{"compound": "ζ-niobia", "system": "C replacing O (C_O), 8f Wyckoff site, 2 Nb neighbours, mean distance 1.94 Å", "method": "r2SCAN with HSE06 band edges", "zero phonon line (hole capture at charge -2) [eV]": 2.84, "relaxation energy (hole capture at charge -2) [eV]": 0.92, "mean phonon energy (hole capture at charge -2) [meV]": 62, "classical barrier to nonradiative capture (hole capture at charge -2) [eV]": 0.99, "emission width at 300 K (hole capture at charge -2) [eV]": 0.62}
{"compound": "gas-phase DEA reaction SnFI₂ + e⁻ → SnI₂⁻ + F", "method": "r2SCAN-D4//ωB97X-D3(BJ)", "remark": "not checked against measurements", "thermochemical threshold energy at 0 K [eV]": 1.38}